{"compound": "Cd", "space_group": "Fm3̄m, no. 225", "method": "PET-OMat-S (machine-learned potential)", "second-order elastic constant C11 [GPa]": 57.92, "second-order elastic constant C12 [GPa]": 29.42, "second-order elastic constant C44 [GPa]": -3.51}
{"compound": "Al₂CuTi", "space_group": "P4/mmm, no. 123", "system": "lattice parameters set to CoCuAl₂ values", "method": "EAM (force field)", "second-order elastic constant C11 [GPa]": 240.8, "second-order elastic constant C12 [GPa]": 63.53, "second-order elastic constant C13 [GPa]": 161.3, "second-order elastic constant C33 [GPa]": 188.1, "second-order elastic constant C44 [GPa]": 84.52}
{"compound": "ScBN₂", "space_group": "R3̄m, no. 166", "method": "PET-OMat-S (machine-learned potential)", "second-order elastic constant C11 [GPa]": 241.8, "second-order elastic constant C12 [GPa]": 342.8, "second-order elastic constant C13 [GPa]": 112.9, "second-order elastic constant C33 [GPa]": 575.3, "second-order elastic constant C44 [GPa]": -6.81}
{"compound": "GaSb", "space_group": "R-3m", "method": "CHGNet 0.3.0 (machine-learned potential)", "second-order elastic constant C11 [GPa]": 56.35, "second-order elastic constant C12 [GPa]": 36.76, "second-order elastic constant C13 [GPa]": 38.09, "second-order elastic constant C33 [GPa]": 63.97, "second-order elastic constant C44 [GPa]": -6.98}